First-principles data

crystal & symmetry & system & theory & remark & result \\
\hline
bare (110)-oriented NiAl surface & - & ordered monolayer of the carboxylic acid C9H18O2 (R-COOH → RCOO* + ½ H2, R = octyl), areal density 4.33 nm⁻², 1-molecule supercell & rev-vdW-DF2 & this kind of calculation missed its lab check & z$_{max}$(molecules) − z$_{max}$(uncoated surface), excluding H atoms 10.6 Å \\
Si(100)-(2×1), with one H on each dimer atom & - & reaction Si-H* + Si(NMe2)4 → Si-Si(NMe2)3* + HNMe2 (ligand exchange on a hydrogen-ended surface), 1.18 nm² cell & r2SCAN+rVV10 & the saddle covers only part of the step & saddle-point distance R(H···N) of the bond formed in the reaction 1.02 Å; Si···Si distance at the TS (bond formation) 2.65 Å; saddle-point distance R(Si···H) of the bond broken in the reaction 2.68 Å; saddle-point distance R(Si···N) of the bond broken in the reaction 2.38 Å \\
glassy SnO$_{2}$ & - & reaction Sn-O + NH3 → Sn-NH2 + H-O of one molecule with one Sn-O bond, one typical site: 2.12 Å bond, attacked Sn with 6 O neighbors, leaving O with 4 Sn neighbors, angles to the bond 95°, 100° and 117° & r2SCAN+rVV10 & a learned potential made the glass; other bonds change too & ΔZPE of the pre-reaction complex (vs. free molecule + bare glass) 0.18 eV; ΔE$_{ZPE}$ at the TS (vs. free gas + empty glass) 0.07 eV; change in zero-point energy on reaction (from the free molecule and the empty glass) 0.18 eV \\
β-silicon nitride & - & ($\mathrm{Mg_{Si}}$–$\mathrm{H_{i}}$) defect complex, total magnetic moment 1 μB for q = 0 and 0 μB for q = -1, metastable configuration at q = 0 & DFT-HSE06 & such values missed their lab check & 1D effective phonon energy ħΩ, charge 0, 0/-1 CCD 54 meV; relaxation energy in charge state -1, from the equilibrium geometry of charge state 0 0.81 eV; Huang–Rhys factor for lattice relaxation after the charge-state change 0 → -1, evaluated in charge state -1 10; 1D effective phonon energy ħΩ, charge -1, 0/-1 CCD 70 meV; spectral width of the emission at T = 0 K (e⁻ capture, initial q = 0) 0.64 eV \\
bare (0001)-oriented cobalt surface & - & ordered monolayer of the carboxylic acid C8H8O2 (R-COOH → RCOO* + ½ H2, R = benzyl) & rev-vdW-DF2 & this kind of calculation missed its lab check & surface density that minimises the energy per adsorbed molecule (3.17, 3.81 and 4.76 compared) 3.81 molecules/nm² \\
aqueous cleavage of the Si-O bond of SiH$_{2}$(GeH$_{3}$)-OH (a cluster model of SiGe) by OH⁻ & - & plus 3 explicit H2O, etchant conc. 1 M, proceeding associatively & PBE0-D3(BJ)/SMD//B3LYP-D4 & this method missed its lab check; the change with temperature is unreliable & log10 of the Eyring rate constant per bond (s⁻¹) at 80 °C and 1 M etchant 3.7 \\
single oxygen vacancy near the interface between (100)-oriented orthorhombic Hf$_{0.5}$Zr$_{0.5}$O$_{2}$ and the amorphous Al$_{2}$O$_{3}$ beneath it & - & 3.9 Å into the amorphous Al2O3 from interface 2, at a site bonded to 3 Al, Fermi level at the VBM of orthorhombic Hf0.5Zr0.5O2, against O2 molecules & DFT-r2SCAN & one site in one model; a nearby site is lower; a lower state of another sort isn't counted; includes a wider rearrangement of the stack; not converged with the cell's size; a lower structure may be missing; not checked against measurements & formation energy of the +2 charge state -0.10 eV \\
As dangling bond (backed by three Ga) near the interface of HfO$_{2}$ on GaAs(110) & - & 1.3 Å into the GaAs from interface 1, the upper (110) face of GaAs against HfO2, total charge 0, reaction: As• + HF → As-F + H & r2SCAN+rVV10 & one path at one site in one model; the released atom ends up bonded, not free; an end point may not be fully relaxed; may include a change elsewhere in the stack; more than one step, with one saddle converged; not checked against measurements & energy of the transition state relative to the neutral passivated site alone and a free H atom -0.29 eV \\
hexagonal gallium nitride & - & ($\mathrm{Be_{Ga}}$–$\mathrm{Ca_{Ga}}$) defect complex, charge -1, spin 1/2, about C1 symmetry, nucleus: Ga with 4 N at 1.94 to 1.96 Å, 4.46 Å from the atom with the most spin & DFT-HSE06 & the isotropic part lacks core polarization & A$_{iso}$(⁶⁹Ga) 22.0 MHz; ⁶⁹Ga anisotropic hyperfine parameter b (A∥ = a + 2b) 6.85 MHz \\
1L WSe$_{2}$ covered by amorphous HfO$_{2}$ & - & O atom (bonded to 3 Hf at 1.97 to 2.20 Å; 5.0 Å from the defect's centre; 3.3 Å into the amorphous HfO2 from the interface) at a Se vacancy with added 2 F (charge -2; 1.2 Å into the monolayer WSe2 from the interface) in a stack & HSE06 ΔSCF on HSE06+D3(BJ) geometries & atoms' shifts narrowly missed their lab check; one small model of the interface & O 1s binding energy shift relative to the average inside the defect-free amorphous HfO$_{2}$ -0.22 eV \\
near-interface C interstitial in nitrided SiO$_{2}$/4H-SiC on the polar faces & - & 2.2 Å into the amorphous SiO2 from interface 2, the C face, (000-1), of 4H-SiC against nitrided SiO2, bonded to 1 O + 1 Si at charge +2, bonded to 1 O + 2 Si at charge -2 & DFT-HSE06 & one site in one model; includes a wider rearrangement of the stack; not converged with the cell's size; this method missed its lab check; includes rebonding & mass-weighted displacement ΔQ between charge states +2 and 0 8.5 amu^½ Å \\
gas-phase abstraction Pt(MeCp)(CH3)3 + F → Pt(MeCp)(CH2)(CH3)2 + HF & - & - & ωB97X-D3(BJ) & - & Δ$_{r}$S(298 K, 1 bar) 20.0 J/(mol K); ΣZPE(products) − ΣZPE(reactants) -12.3 kJ/mol \\
α-quartz silica & - & ($\mathrm{C_{Si}}$–$\mathrm{V_{O}}$) defect complex, total magnetic moment 0 μB for q = -2 and 1 μB for q = -3, metastable configuration at q = -2 & DD-r2SCAN & it has rearranged away from the named sites; an unsure charge correction; such values missed their lab check & vertical optical ionization energy, electron to the conduction band, initial charge state -3 4.10 eV; vertical emission energy for radiative hole capture at charge state -3 6.48 eV \\
monoclinic ZrO2 & P21/c & Nb on Zr's site next to a vacancy of O, charge 0, spin 1/2, on the O site with 4 Zr at a mean 2.21 Å, about C1 symmetry, nucleus: O with 1 Nb at 2.17 Å and 3 Zr at 2.19 to 2.22 Å, 2.17 Å from the atom with the most spin & DD-PBE0 on HSE06 geometries & - & Fermi contact hyperfine coupling a$_{iso}$ of ¹⁷O 1.93 MHz; anisotropic part b of the ¹⁷O hyperfine interaction (A∥ = a$_{iso}$ + 2b) -2.80 MHz; ¹⁷O quadrupole coupling constant 1.05 MHz; net spin within the atom's Voronoi cell 0.026 electrons \\
niobium nitride & P-6m2 & one Cl atom captured by the N monovacancy, Cl coordinated by 6 Nb and 8 N & DFT-r2SCAN & rough, from a coarse k-mesh & V$_{rel}$ 9.8 Å³ \\
amorphous Ga-Zn oxide (Ga:Zn = 1:1) & - & Zn atom (bonded to 5 O at 1.92 to 2.32 Å), defect-free, quenched sample 4 & LAK on r2SCAN geometries & such values missed their lab check; a learned potential made the glass; the sign means little, as η is near 1 & nuclear quadrupole coupling constant C_Q of ⁶⁷Zn 19.3 MHz \\
shorted capacitor of polar (Pca21) Hf0.5Zr0.5O2 (001) on Ti-ended TiN(111) and under RuAl(110) & - & 8 cation planes thick, ordered alloy, rock-salt TiN and CsCl-type RuAl strained to fit the film, abrupt single-domain model, polarization counted from cubic fluorite, polarized toward the top interface, planes counted from the interface that the polarization points away from & r2SCAN+rVV10 & not checked against measurements & local cation–anion polar displacement normal to the interface at cation plane 2 0.31 Å; local cation–anion polar displacement normal to the interface at cation plane 3 0.32 Å; local cation–anion polar displacement normal to the interface at cation plane 4 0.32 Å; local cation–anion polar displacement normal to the interface at cation plane 5 0.33 Å; local cation–anion polar displacement normal to the interface at cation plane 6 0.33 Å; local cation–anion polar displacement normal to the interface at cation plane 7 0.34 Å \\
a single Fe adatom at an A step (with a square microfacet) of Rh(111) & - & - & transition-state theory on PBEsol & the same calculation in r2SCAN+rVV10 missed its lab check on barriers; the prefactor is assumed, and may be tenfold off & step-down rate per path via exchange with a step-edge atom at 25 °C 16000 s⁻¹; step-down rate per path via exchange with a step-edge atom at 100 °C 730000 s⁻¹; step-down rate per path via exchange with a step-edge atom at 250 °C 5.7e+07 s⁻¹; step-down rate per path via exchange with a step-edge atom at 400 °C 6.3e+08 s⁻¹ \\
bixbyite In2O3 & Ia-3 & Ti on In's site next to Zn on In's site, charge 0, on the In site with 6 O at 2.18 Å and the In site with 6 O at 2.13 to 2.23 Å, atom: Ti with 6 O at 1.86 to 2.14 Å, part of the defect & HSE06 ΔSCF on r2SCAN geometries & such values missed their lab check, which had only other elements & ΔE$_{B}$(Ti 2p) relative to Ti_In (q = +1) -0.42 eV \\
titanium silicon carbide & P6$_{3}$/mmc & $\mathrm{Ta_{Si}}$ center & DFT-r2SCAN & not checked against measurements & heat of solution of tantalum (references: bulk Ta and bulk Si) 1.74 eV \\
amorphous In-Zn oxide (In:Zn = 1:3) & - & O atom (bonded to 1 In and 3 Zn; 3.01 Å from the defect) at an O vacancy holding one H (charge +1; as H on metal; the missing O was bonded to 4 Zn; nearest metals Zn at 1.9 Å, Zn at 2.0 Å, Zn at 2.1 Å, Zn at 2.7 Å and Zn at 3.4 Å) & DFT-r2SCAN & such values missed their lab check; a learned potential made the glass & ¹⁷O quadrupole coupling C_Q (eQV_zz/h) -1.91 MHz; quadrupole asymmetry parameter η 0.81 \\
Al4Sb3As & P-43m & interstitial Co, an ordered alloy & r2SCAN+rVV10 & - & shortest Co–Al separation, defect charge +1 2.71 Å; shortest Co–Al separation, defect charge 0 2.72 Å \\
the reaction HBr* → Br* + H* on Si-terminated NbSi2(10-12) precovered with 6.5 Br per nm² & - & 1.53 nm² cell & rev-vdW-DF2 & not checked against measurements; the surface itself rearranges & energy change of the surface reaction, each species adsorbed on its own -0.67 eV \\
reaction Ni(Me-amd)2* → Ni(Me-amd)* + Me-amd* on Ni/Si-terminated NiSi(111) precovered with 7.8 Ni per nm² & - & 1.54 nm² cell, Me-amd: N,N'-dimethylacetamidinate & harmonic transition-state theory on r2SCAN+rVV10//rev-vdW-DF2 & the same calculation in rev-vdW-DF2 missed its lab check on clean surfaces' barriers; the saddle has no imaginary mode on a rigid slab; may be too fast, as any rise to the separated fragments isn't counted & log₁₀ of the surface reaction probability per collision from the gas phase at 300 °C 0.0 \\